r²SCAN predicts that Al6AuBa2Si4 in R-3m has a silicon 3p occupation number per atom of 3.5 and an occupied Si 3p band centre relative to EF of -2.51 eV.
r²SCAN gives K4O4Os in I4/m a potassium 3p occupation number per atom of 5.9, a VBM-referenced center of mass of the occupied K 3p partial DOS of -14.04 eV, an osmium 5d occupation number per atom of 5.7, a VBM-referenced center of mass of the occupied Os 5d partial DOS of -3.58 eV, an oxygen 2p occupation number per atom of 5.0 and a VBM-referenced center of mass of the occupied O 2p partial DOS of -3.33 eV.
r²SCAN gives BaBeLa2S5 in P21/c a barium 5p occupation number per atom of 6.0, a VBM-referenced center of mass of the occupied Ba 5p partial DOS of -12.22 eV, a lanthanum 5d occupation number per atom of 1.7, a lanthanum 4f occupation number per atom of 0.2, a VBM-referenced center of mass of the occupied La 4f partial DOS of -1.45 eV and a sulfur 3p occupation number per atom of 4.8.
r²SCAN gives La3O3P in C2/m a lanthanum 5d occupation number per atom of 1.3, a VBM-referenced center of mass of the occupied La 5d partial DOS of -3.65 eV, a lanthanum 4f occupation number per atom of 0.2, a VBM-referenced center of mass of the occupied La 4f partial DOS of -2.94 eV, a phosphorus 3p occupation number per atom of 4.0 and a VBM-referenced center of mass of the occupied P 3p partial DOS of -1.23 eV.
r²SCAN+U gives F11FeZr2 in Ibam an iron 3d occupation number per atom of 5.5, a VBM-referenced center of mass of the occupied Fe 3d partial DOS of -5.30 eV, a zirconium 4d occupation number per atom of 1.5, a VBM-referenced center of mass of the occupied Zr 4d partial DOS of -2.91 eV, a fluorine 2p occupation number per atom of 5.6 and a VBM-referenced center of mass of the occupied F 2p partial DOS of -1.71 eV.
r²SCAN predicts that Mg2PSe in R3m has a phosphorus 3p occupation number per atom of 4.6, a VBM-referenced center of mass of the occupied P 3p partial DOS of -3.38 eV, a selenium 4p occupation number per atom of 5.4 and a VBM-referenced center of mass of the occupied Se 4p partial DOS of -3.27 eV.
r²SCAN+rVV10 gives AuBaSb3 in P21/m a barium 5p occupation number per atom of 6.0, an occupied Ba 5p band centre relative to EF of -14.14 eV, a gold 5d occupation number per atom of 9.7, an occupied Au 5d band centre relative to EF of -5.07 eV, an antimony 5s occupation number per atom of 1.8 and an occupied Sb 5s band centre relative to EF of -9.35 eV.
r²SCAN predicts that GeLi5P3 in P21/c has a germanium 4s occupation number per atom of 1.2, a VBM-referenced center of mass of the occupied Ge 4s partial DOS of -9.73 eV, a germanium 4p occupation number per atom of 2.5, a phosphorus 3p occupation number per atom of 4.4 and a VBM-referenced center of mass of the occupied P 3p partial DOS of -2.10 eV.